DFT results

Al₂InP₂As [#8] | B1WC | calculated Eg 2.27 eV
TlAgS [#156], using the KTlS cell parameters | GW (G0W0@HSE06) | calculated Eg 1.10 eV
Y₂C₃N₆ [#12] | DD-RSH-CAM+SOC | calculated Eg 4.57 eV
AgCa₂LiCl₆ [#146] | r2SCAN+D4 | calculated Eg 4.37 eV
Pd2Zn3 [R-3m] | GGA-PBEsol | calculated Eg 0.00 eV
Lu₂MgO₄ [#64] | DD-PBE0 | calculated Eg 6.12 eV
NbGaO₄ [#119], using the AlNbO₄ cell parameters | HSE | calculated Eg 3.13 eV
SmIr2Ge2 [I4/mmm] | LDA+U | calculated Eg 0.00 eV
Sr2CdBi2 [Cmc21] | DD-r2SCANH+SOC | calculated Eg 0.18 eV
NbLa₂AsO₈ [#119], (100) in-plane biaxial strain of -1% | GW (G0W0@HSE06) | calculated Eg 7.08 eV
Ga₂InZr₆N₃ [#12], using the Zr₆AlGa₂N₃ cell parameters | r2SCAN+rVV10 | calculated Eg 0.00 eV
Al₄ZnPdY₂ [#38] | HSEsol | calculated Eg 0.00 eV
RbNaPdC2 [P3m1] | HSE | calculated Eg 2.05 eV
PbSc2SnO6 [R3] | HISS | calculated Eg 4.12 eV
GaBiO₃ [#54] | mTASK | calculated Eg 3.43 eV
Al7P2As3Sb2 [R3m] | HSE | calculated Eg 0.91 eV
InSc2AlSb4 [R3m] | HISS | calculated Eg 1.20 eV
Ba₄PBiO [#107] | r2SCAN0 | calculated Eg 2.03 eV
Mo₃TaSe₇Te [#156], pressure: 1.5 GPa | rSCAN | calculated Eg 0.00 eV
ScGaAlN3 [I4mm] | PBE0 | calculated Eg 2.73 eV
HgPbNa₂Cl₆ [#146], +1.5% axial strain along [11̄00] at fixed cross-section | r²SCAN | calculated Eg 2.66 eV
Be2Hg4TeSe5 [Cm], -4.5% biaxial strain in the (001) plane | LDA (remark: doubtful: the gap is so narrow that the bands may be crossed or inverted) | calculated Eg 0.06 eV
Ag₃CdPt₆ [#6], (010)-plane biaxial strain: +2.25%, cell clamped out of plane | HSE12s | calculated Eg 0.00 eV
ZnCaBaCs₂Se₄ [#8] | DD-r2SCANH | calculated Eg 3.44 eV
SiS₂ [#58] | r²SCAN | calculated Eg 1.06 eV
AlB2N3 [P3m1], +2% biaxial strain in the (11-20) plane | GLLB-SC | calculated Eg 5.13 eV
NiGe₂ [#225], using the NiSi₂ cell parameters | OFR2 | calculated Eg 0.00 eV
PtTeI₂ [#11] | HSE | calculated Eg 1.09 eV
Au₄CsRbP₂ [#119] | r2SCAN+D3(BJ)-ATM | calculated Eg 1.30 eV
AgRbC₂ [#123] | PBE0 | calculated Eg 4.37 eV
theta-Al2O3 [C2/m], at 4.5 GPa | HSE | calculated Eg 6.78 eV; vs observed: Al2O3 (θ, C2/m) at ambient pressure: band gap 7.4 eV
Zn₃CdSe₂Te₂ [#8] | HSE | calculated Eg 1.51 eV